compound & symmetry & case & theory & remark & result \\
\hline
Ca$_{2}$RhIrZn & Imm2, orthorhombic & - & r²SCAN & - & Curie temp. 95 K \\
spinel magnesium orthosilicate & - & F$_{O}$ defect, growth conditions most conducive to defect formation & r2SCAN with HSE06 band edges & - & E$_{f}$(q = +1, E$_{F}$ = E$_{VBM}$) -2.67 eV; E$_{f}$(q = -1, E$_{F}$ = E$_{VBM}$) 8.65 eV \\
Ba4Nb2TeO12 & R3m & Nb on Te's site, in the growth that favours it most & r2SCAN with HSE06 band edges & - & defect formation enthalpy with the Fermi energy at midgap 0.05 eV \\
Cs$_{4}$U$_{3}$S$_{10}$ & Cmcm, orthorhombic & - & r2SCAN+rVV10 & - & mean atomic volume 30.4 Å3/atom \\
Na$_{2}$CeYF$_{8}$ & I$\bar{4}$m2, tetragonal & - & r2SCAN+U shifted to the HSE06 gap & - & RI at 589 nm (polarization ⊥ c) 1.45; c-axis refractive index at 589 nm 1.46 \\
film of amorphous Nb$_{0.9}$Hf$_{0.1}$O$_{2.45}$ on ML WS$_{2}$ & - & - & r²SCAN & a learned potential made the glass; this method failed its lab check & ρ (insulator) 4.241 g/cc; ε$_{∞}$ of the gate dielectric 4.220 \\
Sr4AsNTe & Cmcm & - & r2SCAN with spin–orbit coupling & The undoped crystal's own electrons and holes change the coefficient by 10 μV/K or more up to 10¹⁹ per cm³ at 900 K, and the second set's often at heavier doping and lower temperature too. Those values hang on the gap, and on giving electrons and holes the same relaxation time. r2SCAN usually makes a gap too narrow. HSE06 gives these bands a gap of 1.13 eV & intrinsic S$_{aa}$(300 K) -270 μV K⁻¹; thermopower S (undoped, b direction, 300 K) -410 μV K⁻¹ \\
BaLa$_{3}$Ti$_{4}$O$_{12}$ & P1, triclinic & - & r2SCAN+U & - & opposite-spin valence band edge below the VBM 3.09 eV; E$_{CBM}$(opposite spin) − E$_{CBM}$ 0.06 eV \\
K4GeO4 & P-1 & holes & r2SCAN with spin–orbit coupling & The holes are so heavy that they may hop rather than move in bands, which the calculation assumes & maximum power factor divided by relaxation time at 300 K 5.4 ×10¹⁰ W/(m K² s); maximum power factor divided by relaxation time at 600 K 5.4 ×10¹⁰ W/(m K² s); maximum power factor divided by relaxation time at 900 K 4.6 ×10¹⁰ W/(m K² s) \\
CdCN$_{2}$(01$\bar{1}$2) on a PdSe(110) substrate & - & - & r2SCAN+rVV10 with HSE06 band edges & this method missed its lab check & VBM of the film relative to the substrate 0.33 eV \\
Pd4Pt & I4/m & - & r2SCAN with spin–orbit coupling & - & orbital moment of Pd for c-axis magnetisation 0.025 Bohr magnetons; orbital moment of Pt for c-axis magnetisation 0.233 Bohr magnetons; m$_{orb}$(Pd) for M ∥ a 0.025 Bohr magnetons; m$_{orb}$(Pt) for M ∥ a 0.233 Bohr magnetons \\
Pd2IrS2 & Ibam & 193Ir Mössbauer spectrum & r²SCAN & - & nuclear quadrupole splitting of Ir 1.40 mm/s; iridium electric field gradient (V$_{zz}$) 9.02 ×10²¹ V/m²; EFG asymmetry (Ir) 0.15 \\
NdAuSb$_{2}$ & P4/nmm, tetragonal & 197Au Mössbauer spectrum & r2SCAN+rVV10 & - & nuclear quadrupole splitting of Au -0.21 mm/s; gold electric field gradient (V$_{zz}$) -2.02 ×10²¹ V/m²; EFG asymmetry (Au) 0.00 \\
MnFePt$_{2}$ & Cmmm, orthorhombic & - & r²SCAN & - & EFG asymmetry (Fe) 0.13 \\
Sr$_{2}$Ir$_{3}$AuSn$_{4}$ & P$\bar{4}$m2, tetragonal & - & r²SCAN & - & unsigned quadrupole coupling constant (QCC) of Au 186 MHz; highest nuclear quadrupole resonance frequency of gold 93.1 MHz \\
NaBa4Sb3O12 & Im-3m & Mn on Sb's site & r2SCAN with HSE06 band edges & - & (+2/+1) charge transition level above the VBM 0.40 eV \\
CaLa$_{2}$Au & P4mm, tetragonal & - & r²SCAN & - & unsigned quadrupole coupling constant (QCC) of Au 118 MHz; highest nuclear quadrupole resonance frequency of gold 59.0 MHz \\
La6SiN4 & Cmcm & - & r²SCAN & - & net magnetic moment μ 0.00 μB per atom \\
Tl2Hg2NiCl8 & C2/m & - & r2SCAN+U+rVV10 shifted to the HSE06 gap & - & direct absorption onset at α = 1 μm⁻¹ 3.73 eV; calculated absorption threshold measured from the band-gap energy 0.37 eV; direct absorption onset at α = 10 μm⁻¹ 4.08 eV; direct optical absorption coefficient α at λ = 589 nm 0.00 per μm; ideal solar conversion efficiency of a 0.5 micron thick PV cell without phonon-assisted absorption 0.9 % \\
BaSrIrSi & R3m & - & r2SCAN+rVV10 & - & iridium electric field gradient (V$_{zz}$) 22.4 ×10²¹ V/m²; EFG asymmetry (Ir) 0.00; unsigned quadrupole coupling constant (QCC) of Ir 442 MHz; highest nuclear quadrupole resonance frequency of iridium 221 MHz \\
Ba$_{4}$AsPO & Cmcm, orthorhombic & holes & r2SCAN with spin–orbit coupling & The undoped crystal's own electrons and holes change the coefficient by 10 μV/K or more up to 10¹⁸ per cm³ at 900 K, and the second set's often at heavier doping and lower temperature too. Those values hang on the gap, and on giving electrons and holes the same relaxation time. r2SCAN usually makes a gap too narrow. HSE06 gives these bands a gap of 1.19 eV & maximum power factor divided by relaxation time at 900 K 39 ×10¹⁰ W/(m K² s) \\
ytterbium gallium garnet (Yb$_{3}$Ga$_{5}$O$_{12}$) & - & evaluated at temperature T = 300 K & r²SCAN & - & phonon frequency below which 50% of the heat is carried for a grain size of 100 nm 55 1/cm; phonon frequency below which 90% of the heat is carried for a grain size of 100 nm 168 1/cm \\
AuSnTe & Pca21 & 197Au Mössbauer spectrum & r2SCAN+rVV10 & - & nuclear quadrupole splitting of Au -0.38 mm/s; gold electric field gradient (V$_{zz}$) -3.46 ×10²¹ V/m²; EFG asymmetry (Au) 0.46 \\
BiCrS$_{2}$ & P2/c, monoclinic & - & r²SCAN & - & magnitude of the spin contribution to the chromium magnetic moment in the presence of SOC 2.74 Bohr magnetons \\
ZnAlON & Pca2$_{1}$, orthorhombic & - & r²SCAN & - & effective mass of the hole polaron 3.1 m0 \\
Ni$_{2}$Pt$_{2}$Zn$_{3}$ & C2/m, monoclinic & - & r²SCAN & - & platinum electric field gradient (V$_{zz}$) 12.1 ×10²¹ V/m²; EFG asymmetry (Pt) 0.23 \\
ordered Hg$_{0.5}$Cd$_{0.5}$O & C2/m, monoclinic & Cd$_{i}$ defect & r2SCAN with HSE06 band edges & further charges may be stable; The perfect crystal gains by a distortion that a defect or a carrier set off in the larger supercell, so it is probably unstable at 0 K, and these numbers are for the undistorted form & (+2/+1) charge transition level above the VBM 1.24 eV; (+2/+1) charge transition level below the CBM 0.69 eV \\
Co$_{88}$P$_{5}$Y$_{7}$ glass & - & - & r²SCAN & a learned potential made the glass; the density missed its lab check & mean coordination by solid-angle shells 12.365; mean bond length by solid-angle shells 2.574 Å \\
BaAlNbO$_{5}$ & C2/c, monoclinic & F$_{O}$ defect, Wyckoff site 8f, x = 0.2, y = 0.43, z = 0.9 & r2SCAN with HSE06 band edges & further charges may be stable & (+1/0) charge transition level below the CBM 0.59 eV \\
MnNiAl$_{2}$ & P4/mmm, tetragonal & - & r2SCAN with spin–orbit coupling & - & orbital moment of Mn for c-axis magnetisation 0.018 Bohr magnetons; m$_{orb}$(Mn) for M ∥ a 0.012 Bohr magnetons \\
Tl$_{2}$CoBr$_{2}$F$_{2}$ & C2/m, monoclinic & - & HSE & - & calculated VBM–CBM gap 3.91 eV \\
SrCr$_{2}$O$_{4}$ & P2$_{1}$/m, monoclinic & - & r²SCAN & - & Néel temperature T$_{N}$ 69 K; mean-field ordering temperature 167 K; Weiss temperature θ$_{W}$ -164 K; energy width of the spin-wave spectrum 32 meV; maximum spin-wave velocity 7.0 km s⁻¹; lowest magnon velocity 1.9 km s⁻¹ \\